Computed values

At the RPBE on rescaled r2SCAN geometries level, the Si-F pair (Si on Ru's site and F off-centre on a vacant Ru site) in Ru (space group P63/mmc) (96-atom host supercell) (remark: not checked against measurements; may include binding to the vacancy beside F; the interaction reaches far, so further shells and periodic images may matter; only an order of magnitude, with no vibrational entropy) shows a log10 of the equilibrium pairing constant (the pairs' concentration over the product of the lone atoms', all per host atom, in dilute solution at 100 °C) of 6.5 and a log10 of the equilibrium pairing constant (the pairs' concentration over the product of the lone atoms', all per host atom, in dilute solution at 400 °C) of 3.9.
According to r2SCAN, an interstitial nitrogen atom paired with a substitutional sulfur atom on the molybdenum site in Mo (space group Im3̄m) (periodic simulation cell of 108 sites) (remark: not checked against measurements; the interaction reaches far, so further shells and periodic images may matter; only an order of magnitude, with no vibrational entropy) has a log10 of the equilibrium pairing constant (the pairs' concentration over the product of the lone atoms', all per host atom, in dilute solution at 100 °C) of 14.1 and a log10 of the equilibrium pairing constant (the pairs' concentration over the product of the lone atoms', all per host atom, in dilute solution at 400 °C) of 7.6.
According to PBEsol on rescaled r2SCAN geometries, the F-O pair (both atoms off-center substitutionals on Ni sites) in NiAl (space group Pm3̄m) (CsCl-type structure, 108-site supercell) (remark: not checked against measurements; may include binding to the vacancies beside the guests; the two sharing one site, which wasn't tried, may be lower; the interaction reaches far, so further shells and periodic images may matter; only an order of magnitude, with no vibrational entropy) has a log10 of the equilibrium pairing constant (the pairs' concentration over the product of the lone atoms', all per host atom, in dilute solution at 100 °C) of 13.5 and a log10 of the equilibrium pairing constant (the pairs' concentration over the product of the lone atoms', all per host atom, in dilute solution at 400 °C) of 7.4.
According to RPBE on rescaled r2SCAN geometries, interstitial C paired with Cu substituting for Co in Co (space group Fm3̄m) (periodic simulation cell of 108 sites) (remark: not checked against measurements; only an order of magnitude, with no vibrational entropy) has a log10 of the equilibrium pairing constant (the pairs' concentration over the product of the lone atoms', all per host atom, in dilute solution at 100 °C) of 1.6 and a log10 of the equilibrium pairing constant (the pairs' concentration over the product of the lone atoms', all per host atom, in dilute solution at 400 °C) of 1.3.
According to PBEsol on rescaled r2SCAN geometries, the Mg-P pair (Mg on Cu's site and P on Cu's site) in Cu (space group Fm-3m) (108-site supercell) (remark: not checked against measurements; only an order of magnitude, with no vibrational entropy) has a log10 of the equilibrium pairing constant (the pairs' concentration over the product of the lone atoms', all per host atom, in dilute solution at 100 °C) of 1.8 and a log10 of the equilibrium pairing constant (the pairs' concentration over the product of the lone atoms', all per host atom, in dilute solution at 400 °C) of 1.7.
According to RPBE on rescaled r2SCAN geometries, the Cu-C pair (Cu on Rh's site and interstitial C) in Rh (space group Fm-3m) (108-site supercell) (remark: not checked against measurements; only an order of magnitude, with no vibrational entropy) has a log10 of the equilibrium pairing constant (the pairs' concentration over the product of the lone atoms', all per host atom, in dilute solution at 100 °C) of 2.8 and a log10 of the equilibrium pairing constant (the pairs' concentration over the product of the lone atoms', all per host atom, in dilute solution at 400 °C) of 2.1.
According to PBEsol on rescaled r2SCAN geometries, the Pt-O pair (Pt on Ni's site and O off-centre on a vacant Ni site) in NiSi (space group Pnma) (MnP type structure, 96-site supercell) (remark: not checked against measurements; may include binding to the vacancy beside O; the interaction reaches far, so further shells and periodic images may matter; only an order of magnitude, with no vibrational entropy) has a log10 of the equilibrium pairing constant (the pairs' concentration over the product of the lone atoms', all per host atom, in dilute solution at 100 °C) of 2.6 and a log10 of the equilibrium pairing constant (the pairs' concentration over the product of the lone atoms', all per host atom, in dilute solution at 400 °C) of 2.0.